Calculated properties

SnV<sub>3</sub>O<sub>9</sub> (No. 9), metal: Li
functional: r²SCAN+U
reductive stability limit versus lithium metal: 3.61 V
first-step Li uptake capacity: 48 mAh/g